{"formula": "Pb2CGe", "sg": "P3m1", "xc": "DFT (PBE)", "lowest optical phonon at the zone centre (negative if imaginary) [cm⁻¹]": 30.83}
{"formula": "TiO2", "sg": "P3221", "case": "ε_biax = -1.6% in the (0001) plane", "xc": "Buckingham (force field)", "lowest optical phonon at the zone centre (negative if imaginary) [cm⁻¹]": 50.37}
{"formula": "Cu2Ni", "sg": "Fm-3m", "xc": "DFT (PBE)", "lowest optical phonon at the zone centre (negative if imaginary) [cm⁻¹]": 175.8}
{"formula": "NaCaLaCl6", "sg": "P312", "xc": "AM05", "elastic constant C13 [GPa]": 24.09, "elastic constant C33 [GPa]": 33.92, "elastic constant C44 [GPa]": 16.27}
{"formula": "Mg2PBr", "sg": "P-6m2", "case": "strained +3% in shear between [1-100] and [11-20]", "xc": "DFT (PBEsol)", "energy relative to the unstrained cell [meV/atom]": 0.270, "shear stress [GPa]": 0.124}
{"formula": "ZnCd2SeTe2", "sg": "Imm2", "case": "ε_biax = +2% in the (100) plane", "xc": "DFT (PBE)", "volume [Å³ per atom]": 33}
{"formula": "Ru4Pb3Si", "sg": "R3", "xc": "DFT (PBEsol)", "remark": "doubtful: it includes the strain energy of another functional's geometry", "formation energy [eV per atom]": 0.3}
{"formula": "PdIrSi2", "sg": "Pmn21", "case": "ε_biax = +1.5% in the (001) plane", "xc": "DFT (PBEsol)", "density of states within about 0.2 eV of the Fermi level [states/eV per atom]": 0.179, "energy relative to the unstrained cell [meV/atom]": 6.428, "mean in-plane stress, positive in tension [GPa]": 4.846}
{"formula": "AlRu", "sg": "P-6m2", "xc": "DFT (PBEsol)", "density of states within about 0.2 eV of the Fermi level [states/eV per atom]": 0.535, "mean Fermi velocity [10⁵ m/s]": 6.124}
{"formula": "h-BN", "sg": "P63/mmc", "case": "-3% biaxial strain in the (0001) plane", "xc": "optB88-vdW", "energy relative to the unstrained cell [meV/atom]": 59.12, "mean in-plane stress, positive in tension [GPa]": -37.40}
{"formula": "CoAu2PtSi4", "sg": "Pm", "xc": "DFT (LDA)", "density of states within about 0.2 eV of the Fermi level [states/eV per atom]": 0.350}
{"formula": "NaBBr4", "sg": "Cmcm", "xc": "PBE+D3(BJ)", "remark": "doubtful: it relaxed to a cell whose proportions differ from the given one's by over 8%", "hole mass (harmonic mean over directions) [m_e]": 2.148}
{"formula": "cubic RuSrO3", "sg": "Pm-3m", "xc": "DFT (PBE)", "net magnetic moment [μB per atom]": 0.3, "observed": "RuSrO3 (orthorhombic perovskite, Pnma): saturation moment per atom 0.28 μB"}
{"formula": "monoclinic AlNbO4", "sg": "C2/m", "case": "-1.2% uniaxial strain along [100]", "xc": "revPBE", "volume [Å³ per atom]": 12}
{"formula": "WSeS", "sg": "P-6m2", "xc": "DFT (PBE)", "remark": "doubtful: it includes the strain energy of another functional's geometry", "formation energy [eV per atom]": -0.6}
{"formula": "SiGe3O8", "sg": "Immm", "case": "under 6 GPa", "xc": "HSE06@PBE", "calculated smallest direct gap [eV]": 4.511}
{"formula": "HfZr5Ti4Si6", "sg": "Amm2", "xc": "PET-OMAD-S (machine-learned potential)", "shear modulus (Hill average) [GPa]": 72.73, "Young's modulus (Hill average) [GPa]": 182.6}
{"formula": "Ni2CoMn", "sg": "Pmmm", "case": "fixed MnCoPt2 cell", "xc": "DFT (LDA)", "net magnetic moment [μB per atom]": 0.0}
{"formula": "B3P2Sb", "sg": "P3m1", "xc": "PET-OMat-S (machine-learned potential)", "volume [Å³ per atom]": 14}
{"formula": "Sn3SiO8", "sg": "Immm", "xc": "rigid-ion Morse (force field)", "lowest optical phonon at the zone centre (negative if imaginary) [cm⁻¹]": 130.5}
{"formula": "ZrSi5C6", "sg": "P31m", "xc": "PET-OMAD-S+D3(BJ) (machine-learned potential)", "volume [Å³ per atom]": 11}
{"formula": "CuAu-type BiLi", "xc": "PBE+D3", "remark": "without LO-TO splitting", "highest zone-center phonon frequency [cm⁻¹]": 268}
{"formula": "Al2Nb", "sg": "I4/mmm", "case": "under 6 GPa", "xc": "DFT (LDA)", "density of states within about 0.2 eV of the Fermi level [states/eV per atom]": 0.696, "mean Fermi velocity [10⁵ m/s]": 4.572}
{"formula": "NiPdCoMn", "sg": "Pmm2", "xc": "DFT (r2SCAN)", "density of states within about 0.2 eV of the Fermi level [states/eV per atom]": 0.533, "mean Fermi velocity [10⁵ m/s]": 4.298, "spin polarisation near the Fermi level [%]": -50.57, "largest spin moment on one atom [μB]": 3.774}